SrHfS3 in Pm-3m by PBEsol → B0 82 GPa
ZrMoTe8 in P422 by r²SCAN (remark: doubtful: it includes the strain energy of another functional's geometry) → E_f -0.36 eV atom⁻¹
BaSrHfTiO6 in Cm, +2% uniaxial strain along [001] by r²SCAN → computed direct band gap 2.881 eV
C4SiSn3 in P-43m, #215 by PET-OMat-S (machine-learned potential) → E_f 0.56 eV atom⁻¹
InN4Sc3 in Pmm2, #25 by r2SCAN+D3(BJ)-ATM → wavenumber of the lowest-lying optical phonon at the Brillouin zone centre (negative if imaginary) 82.44 1/cm, direction-averaged optical dielectric constant 6.705, directionally averaged long-wavelength refractive index 2.589
CuNiSn in I4/mmm, on the lattice of CuAuSn by PBE → (ρλ)_c 9.535 10⁻¹⁶ Ω m²
Hf3Ni2Si3 in Cmcm, #63, under biaxial strain of +1.6% in the (010) plane, other dimensions fixed by r²SCAN → mean nearest-neighbour (NN) spacing 2.468 Å, minimum distance from Ni to its nearest neighbors 2.284 Å, distance from nickel to the furthest atom in its first coordination sphere 2.409 Å
CdZnSSe in Pmm2, at 1 GPa by GLLB-SC → harmonic average of the effective mass of holes over crystal directions 0.343 mₑ
hcp Ni in P63/mmc, #194 by revPBE → net spin moment 0.67 μ_B/atom; vs measured: Ni (fcc, Fm-3m): saturation moment per atom 0.6 μB
CoO10P2V2 in P21/c, #14 by r²SCAN → largest on-site spin moment 2.670 μB
F6NiSi in P4/mmm, #123 by LDA+U → net spin moment 0.25 μ_B/atom
WMo2VS8 in Imm2, -3.6% biaxial strain in the (010) plane by GFN1-xTB (tight binding) (remark: doubtful: it relaxed to a cell whose proportions differ from the given one's by over 8%) → average DOS within approximately ±0.4 eV of the Fermi level 0.355 states/eV per atom, strain energy Es 24.44 meV per atom, mean in-plane stress (negative in compression) -6.971 GPa
PdAu7 in Cmmm by EAM (force field) → mean atomic volume 16.7 A^3/atom
LaNbO4 in I41/a, +1.5% shear strain between [110] and [001] by PBE → strain energy Es 0.344 meV per atom, tangential stress 0.507 GPa
Ir2Ti3W3 in Pmm2, #25, (001) in-plane biaxial strain of +1.2% by r²SCAN → mean atomic volume 15.7 A^3/atom
BrClO2Sb2, sheet, uniaxial strain εyy = +4.8%, y in-plane and ⊥ shortest lattice vector by LDA → valence band maximum below the vacuum level 7.07 eV